zincblende GaAs, complex of an As antisite on the Ga site and H in an interstitial position, charge -1, atom: As with 1 H at 1.57 Å and 4 As at 2.57 to 2.96 Å, part of the defect
functional: PBEsol ΔSCF on r2SCAN geometries
remark: such values missed their lab check; one k-point can split like atoms by about 0.3 eV; less sure, as charge may have moved towards the hole
As 3d BE shift vs. pristine crystal: 0.05 eV

CuAu-I ordered In0.5Ga0.5As in P-4m2, No. 115, native As interstitial, In and Ga in alternate (001) planes (the real alloy is mostly random), charge +1, atom: As with 1 Ga at 2.33 Å and 2 As at 2.44 Å, part of the defect
functional: HSE06 ΔSCF on r2SCAN geometries
remark: such values missed their lab check; one k-point can split like atoms by about 0.3 eV
As 3d BE shift vs. pristine crystal: 0.65 eV

diamond cubic Si in Fd-3m, No. 227, complex of As on a lattice site and B on a lattice site, charge 0, atom: As with 1 B at 2.19 Å and 3 Si at 2.44 Å, part of the defect
functional: HSE06 ΔSCF on r2SCAN geometries
remark: such values missed their lab check; one k-point can split like atoms by about 0.3 eV
As 3d core-level shift with respect to As_Si in the +1 charge state: -0.38 eV

α-quartz SiO2 in P3221, No. 154, complex of As on the Si site and F on the O site, charge -2, atom: As with 2 O at 1.83 Å and 1 Si at 2.50 Å, part of the defect
functional: HSE06 ΔSCF on r2SCAN geometries
remark: such values missed their lab check
As 3d core-level shift with respect to As_Si in the +1 charge state: -6.28 eV

Al2O3 on In0.5Ga0.5As(001) (As-term.), As atom (bonded to 1 Ga at 2.49 Å, 1 As at 2.50 Å and 1 In at 2.63 Å; 0.0 Å from the defect's centre; 1.0 Å into the In0.5Ga0.5As from the interface) at an As dangling bond (backed by one As, one Ga and one In) (charge -1; 1.0 Å into the In0.5Ga0.5As from the interface) in a stack
functional: r2SCAN ΔSCF on HSE06 geometries
remark: atoms' shifts narrowly missed their lab check; one small model of the interface; the alloy is an ordered stand-in
As 3d CLS vs. the mean BE in the defect-free In0.5Ga0.5As interior: -0.22 eV